First-principles data

Task: estimate the PBEsol ΔSCF on r2SCAN+rVV10 geometries result for a surface Co atom (bonded to H and 9 Co; level with the adsorbate-free surface's top heavy atom; one of 2 alike) beside the adsorbed product of the step AlHMe2 → AlMe2* + H* on clean Co(0001) (coverage 1.19 per nm²) (remark: its lab check passed, but had no case like this; the product may have lower forms; about the mean of a spin-split line).
Answer: core-level Co 2p3/2 binding-energy shift (relative to the substrate's own line) -0.16 eV